compound & space group & functional & result \\
\hline
Cu3Ag & Pmmm & r²SCAN & absorptive part ε$_2$ of the interband dielectric function averaged from 800 to 2500 nm 6.6 \\
V2RuN & R3m & r²SCAN & bulk modulus B$_0$ 288 GPa \\
Pu$_3$MnNa$_4$S$_8$ & R-3m, No. 166 & r²SCAN & mean net atomic charge of Na from Bader analysis 0.86 e; mean net atomic charge of Mn from Bader analysis 1.30 e; mean net atomic charge of Pu from Bader analysis 1.88 e; mean net atomic charge of S from Bader analysis -1.30 e \\
MnFeSi2 & P4/mmm & r²SCAN & principal component of the electric field gradient at the manganese site 2.74 ×10²¹ V/m²; EFG asymmetry (Mn) 0.00; magnitude of C$_Q$(Mn) 21.9 MHz; highest pure quadrupole resonance frequency of manganese 6.56 MHz; principal component of the electric field gradient at the iron site -0.79 ×10²¹ V/m²; EFG asymmetry (Fe) 0.00 \\